Calculated properties

| Crystal | Space group | Case | Method | Remark | Result | observed |
|---|---|---|---|---|---|---|
| CuPt-ordered InGaSb2 | - | (11-20) face, 4.5-Å-thick slab | PET-OMat-S+D3(BJ) (machine-learned potential) | - | γ_surf 0.5 J/m2 | - |
| CdHgZn2Se2S2 | #6 | - | DFT-PBEsol | - | compression modulus 61 GPa | - |
| LaIn3 | Pm-3m | (111) surface, 8.2 Å film | DFT-PBE | doubtful: it includes the strain energy of another functional's geometry | γ_surf 0.7 J/m2 | - |
| TiSn3S4TeSe3 | #8 | - | TPSS | - | DOS within ~0.4 eV of E_F 0.270 states/eV per atom | - |
| TiSi (titanium silicide) | #65 | (010) face, 6.2-Å-thick slab | DFT-r2SCAN | - | electron work function 3.6 eV | - |
| CsKGe2I6 | #160 | - | PET-MAD-S 1.6 (machine-learned potential) | - | highest Gamma-point phonon wavenumber of the calculated cell 167.7 1/cm | - |
| Ni3Fe | I4/mmm | (100) surface, 3.5 Å film | DFT-PBE | - | average nearest-neighbor distance 2.407 Å; slab thickness d between the centres of the outermost atoms 1.667 Å; minimum nearest-neighbour distance 2.405 Å | - |
| LaIrGe3 | I4mm | In substituting for Ge (5-fold site), 1 in 15 | r2SCAN+SOC | - | DOS within ~0.4 eV of E_F 0.304 states/eV per atom | - |
| melilite-type Ba2ZnGe2O7 | - | neutral Ba vacancy, simulation box of 24 atoms | DFT-PBEsol | - | calculated largest spacing between adjacent energy levels near the Fermi level 3.275 eV; calculated E_gap (HOMO-LUMO) 0.000 eV | - |
| rhombohedral BN | - | neutral B vacancy, 50-atom supercell, N-rich conditions | r2SCAN+rVV10 | - | E_form 7.6 eV | - |
| Ti3CN2 | #15 | - | MACE-MPA-0 (machine-learned potential) | - | lowest ω_opt(Γ) (< 0 if imaginary) 177.3 1/cm | - |
| Ga2SeS | - | sheet | PBE+D4 | - | CBM depth below vacuum 3.7 eV | - |
| In5GaTe6 (indium gallium telluride) | - | 2D slab | DFT-PBEsol | - | conduction-band effective mass 0.15 mₑ | - |
| MoSTe | #8 | 2D slab, 2L | GLLB-SC | - | calculated E_gap 1.3 eV | - |
| TaNbC (tantalum niobium carbide) | #156 | vanadium substitutional on Nb, 11.1% V substitution | DFT-PBEsol | - | DOS within ~0.4 eV of E_F 0.391 states/eV per atom | - |
| ZnCd7Te8 (zinc cadmium telluride) | #156 | - | bond-order (force field) | - | compression modulus 38 GPa | - |
| Ga4Al4SiGe3O20 | P1 | - | DFT-r2SCAN | - | conduction-band effective mass 0.38 mₑ | - |
| TiVSiGe | #25 | - | MACE-MPA-0 (machine-learned potential) | - | E_f -0.3 eV per atom | - |
| In2NAs | #26 | - | r2SCAN+D3(BJ) | - | DOS within ~0.4 eV of E_F 0.051 states/eV per atom | - |
| WMo intermetallic | #11 | (001) face, 10.4-Å-thick slab | AM05 | doubtful: it includes the strain energy of another functional's geometry | γ_surf 3.5 J/m2 | - |
| NiAu | P4/mmm | (110) surface, 4.2 Å film | DFT-PBE | - | DOS within ~0.2 eV of E_F 1.620 states/eV per atom; spin polarization near the Fermi level -76.73 %; highest spin moment of any atom 0.585 μ_B | - |
| Mo2SSe3 | P3m1 | neutral S interstitial, 24-atom cell, from the pure elements | rVV10 | doubtful: it includes the strain energy of another functional's geometry | E_form 3.6 eV | - |
| TiNiAl4 intermetallic | #38 | (010) face, 7.8-Å-thick slab | PET-OMat-S (machine-learned potential) | - | γ_surf 1.5 J/m2 | - |
| Co2NiSi6 (cobalt nickel silicide) | #164 | (11-20) face, 7.5-Å-thick slab | DFT-r2SCAN | - | γ_surf 1.8 J/m2 | - |
| SnGeSb4Te2Se6 | - | 2D slab | DFT-PBE | doubtful: it includes the strain energy of another functional's geometry | E_f -0.2 eV per atom | - |
| beta-Ta2N | - | (10-10) face, 13.7-Å-thick slab | DFT-r2SCAN | - | electron work function 4.2 eV | - |
| Si2GeSn | #160 | As substitutional on Sn, on 1 of 7 sublattice sites | DFT-PBEsol | doubtful | DOS within ~0.4 eV of E_F 0.175 states/eV per atom | - |
| SnGe3 (tin germanide) | #156 | (11-20) face, H-passivated thin film, t = 4.2 Å | DFT-PBE | - | ionisation energy 5.4 eV | - |
| Hf3SnSe2S6 | #12 | - | r2SCAN+D3(BJ) | - | average distance from Sn to its 6 nearest neighbors 2.614 Å; average distance from Hf to its 6 nearest neighbors 2.577 Å | - |
| InAlNSb | #160 | - | DFT-r2SCAN | doubtful | DOS within ~0.4 eV of E_F 0.198 states/eV per atom | - |
| baddeleyite (ZrO2) | - | (001) face, 7.8-Å-thick slab | DFT-r2SCAN | - | CBM depth below vacuum 3.1 eV | ZrO2 (phase not stated): electron affinity 2.5 eV |
| Ta8C5 (tantalum carbide) | #166 | neutral C vacancy (site 3 of 3), 26-atom supercell, Ta-rich conditions | DFT-r2SCAN | - | E_form 0.1 eV | - |